DFT results

CaB2C4 [Amm2, no. 38] / r²SCAN, Reuss's bound at 300 K / r2SCAN Reuss-averaged bulk modulus at 300 K: 112.9 GPa
Al3VO7 [R3m, no. 160] / r²SCAN, Reuss's bound at 300 K / r2SCAN Reuss-averaged bulk modulus at 300 K: 165 GPa
ThPaC2 [R-3m, no. 166] / r²SCAN, Reuss's bound at 300 K / r2SCAN Reuss-averaged bulk modulus at 300 K: 154.6 GPa
PrNi2As2 [I4/mmm, no. 139] / r²SCAN, Reuss's bound at 300 K / r2SCAN Reuss-averaged bulk modulus at 300 K: 115.6 GPa
ErGa3 [Pm-3m, no. 221] / r²SCAN, Reuss's bound at 300 K / r2SCAN Reuss-averaged bulk modulus at 300 K: 71.5 GPa
samarium niobate (SmNbO4) [P21/c, no. 14] / r²SCAN, Reuss's bound at 300 K / r2SCAN Reuss-averaged bulk modulus at 300 K: 133.6 GPa
cerium disulfide (CeS2) [Fm-3m, no. 225] / r²SCAN, Reuss's bound at 300 K / r2SCAN Reuss-averaged bulk modulus at 300 K: 79 GPa
Ir4Zn3Ge [Im-3m] / r²SCAN, Reuss's bound at 300 K / r2SCAN Reuss-averaged bulk modulus at 300 K: 231.5 GPa